Computed values

| Compound | Space group | Case | Method | Remark | Result |
|---|---|---|---|---|---|
| ScTaMo$_4$ | F$\bar{4}$3m, no. 216 | - | PBE | - | near-Fermi-level density of states (DOS, window half-width ≈ 0.4 eV) 0.579 states/eV per atom |
| ThRhSi$_3$ | I4mm, no. 107 | - | r2SCAN+SOC | - | near-Fermi-level density of states (DOS, window half-width ≈ 0.4 eV) 0.333 states/eV per atom |
| GeSSe | P3m1, no. 156 | - | vdW-DF-C09 | - | near-Fermi-level density of states (DOS, window half-width ≈ 0.4 eV) 0.219 states/eV per atom |
| HfZrTi$_2$Si$_4$ | Pm, no. 6 | indium atom occupying a silicon lattice site ($\mathrm{In_{Si}}$) (site 3 of 4), dopant: In, 25% | PBE+SOC | - | near-Fermi-level density of states (DOS, window half-width ≈ 0.4 eV) 0.512 states/eV per atom |
| PtSeTe | P$\bar{3}$m1, no. 164 | rhodium atom occupying a platinum lattice site ($\mathrm{Rh_{Pt}}$) (next to 6 Te), on 1 of 8 sublattice sites | LDA | - | near-Fermi-level density of states (DOS, window half-width ≈ 0.4 eV) 0.391 states/eV per atom |
| HfZrGe$_2$S$_2$ | P4mm, no. 99 | silicon atom occupying a germanium lattice site ($\mathrm{Si_{Ge}}$), dopant: Si, 25% | PBE | doubtful | near-Fermi-level density of states (DOS, window half-width ≈ 0.4 eV) 0.218 states/eV per atom |
| Cr2Se3 | R-3 | - | PBEsol | doubtful: the average over energy may be far from the value at the Fermi level itself, and can even change the other way | near-Fermi-level density of states (DOS, window half-width ≈ 0.4 eV) 0.317 states/eV per atom |
| TiNbInC | P$\bar{6}$m2, no. 187 | boron atom occupying a carbon lattice site ($\mathrm{B_{C}}$), on 1 of 8 sublattice sites | r2SCAN | - | near-Fermi-level density of states (DOS, window half-width ≈ 0.4 eV) 0.374 states/eV per atom |
| Heusler MnNi$_2$Sb | - | aluminum atom occupying a nickel lattice site ($\mathrm{Al_{Ni}}$), on 1 of 16 sublattice sites | LAK | - | near-Fermi-level density of states (DOS, window half-width ≈ 0.4 eV) 0.417 states/eV per atom; electron spin polarization in an energy window around E$_F$ -14.43 %; total magnetization of the cell 34.53 μB; largest single-site spin moment (m$_{max}$) 3.912 μB |
| Ti$_3$NiSi$_4$ | Pm, no. 6 | - | r2SCAN | doubtful: the average over energy may be far from the value at the Fermi level itself, and can even change the other way | near-Fermi-level density of states (DOS, window half-width ≈ 0.4 eV) 0.463 states/eV per atom |
| MoTaS$_2$Se$_2$ | P3m1, no. 156 | neutral molybdenum vacancy ($\mathrm{V_{Mo}}$), cell size N$_{atoms}$ = 24 | PBE+D3(BJ) | - | near-Fermi-level density of states (DOS, window half-width ≈ 0.4 eV) 0.553 states/eV per atom |
| CoNi$_3$Si$_4$ | R3, no. 146 | manganese atom occupying a cobalt lattice site ($\mathrm{Mn_{Co}}$), on 1 of 4 sublattice sites | BLYP | - | near-Fermi-level density of states (DOS, window half-width ≈ 0.4 eV) 0.345 states/eV per atom |